Simulation summary

r2SCAN+rVV10 gives PbCd2Te4 (I-42m) a formation energy of -0.28 eV per atom. DFT (r2SCAN) predicts that Sn6Pt2Ni (P-3m1, #164) has a bulk modulus of 102 GPa. r2SCAN+rVV10 gives Mg5TeSe3S (R3m) a bulk modulus of 66 GPa. DFT (r2SCAN) predicts that half-Heusler PdErSb has a volume of 23.1 Å³ per atom. DFT (r2SCAN) predicts that CuZrSi2 (P4/nmm, #129) has a net magnetic moment of 0.00 μB per atom. DFT (r2SCAN) predicts that a (010)-oriented Ti3Ge surface (Cmcm, #63) has a surface energy of 2.02 J/m². r2SCAN+U predicts that Mo7Mg3O24 (Pc, #7) has a computed least direct gap of 2.47 eV. DFT (r2SCAN) predicts that Sn2Fe2Si (Cmme, #67) has a largest atomic moment of 2.31 μB, a magnetisation of 0.00 T, a size of the spin polarisation at Fermi level of 0.00 % and a lead of parallel spins over the best other order of -36 meV per magnetic atom. DFT (r2SCAN) gives Tl2Mo2Sc3B8 (P-6m2, #187) a net magnetic moment of 0.00 μB per atom. evGW0 from r2SCAN gives ordered Sr0.5Ca0.5S (P4/mmm, #123) a least direct gap by evGW0 of 4.67 eV. DFT (r2SCAN) gives HgW3TaTi (P4/nmm, #129) a formation energy of -0.07 eV per atom. DD-r2SCANH with spin-orbit coupling predicts that LaAg2AlS4 (I222) has an excess of the least direct gap over the band gap by DD-r2SCANH of 0.34 eV.